DFT results

| Compound | Space group | Functional | Electronic density of states near the Fermi level (within about 0.2 eV) [states/eV per atom] | Spin polarisation in the vicinity of the Fermi level [%] | Largest local spin magnetic moment μ_spin [μ_B] |
|---|---|---|---|---|---|
| intermetallic Co₅Al | P4/mmm, No. 123 | r2SCAN | 0.908 | -68.90 | 2.019 |